Crystal; Symmetry; System; Functional; Remark; Result
sinoite (disilicon dinitride oxide); -; As diffusing interstitially, path: the lowest for long-range travel along one line, charge -1; r2SCAN; "a rival form or path lies close; not checked against measurements"; "activation energy for migration under hydrostatic strain, volume change +1.5% 0.678 eV; migration barrier Em, uniaxially stressed along [100] to -1% strain 0.827 eV; migration barrier Em, uniaxially stressed along [100] to +1% strain 0.779 eV"
monoclinic HfO2; P21/c; Zr migration by the vacancy mechanism, path: the lowest for long-range travel along one line, on Hf's site, paired with a vacancy of Hf, charge -4; r2SCAN; "a rival form or path lies close; it may have changed its form; not checked against measurements"; activation energy for migration under hydrostatic strain, volume change +1.5% 3.194 eV